r2SCAN predicts that Hf$_4$NiAs (hafnium nickel arsenide) (I422) has a permittivity at 633 nm (ε1) of -1.0 and a permittivity at 633 nm (ε2) of 17.
r2SCAN gives Zr$_9$C$_4$O$_2$ (P$\bar{3}$c1) a volume of 15.1 Å³ per atom.
r2SCAN gives Mn$_3$Rh$_4$Cu intermetallic (Pmmm) a field gradient Vzz (Cu) of -0.65 ×10²¹ V/m², a field gradient's asymmetry (Cu) of 0.66, a quadrupole coupling size (Cu) of 3.43 MHz and a highest NQR line (Cu) of 1.83 MHz.
r2SCAN gives Tb$_3$Se$_4$ (terbium selenide) (I$\bar{4}$3d) a states at the Fermi level per eV per atom of its element (Tb 5d) of 1.25 and a states at the Fermi level per eV per atom of its element (Se 4p) of 0.10.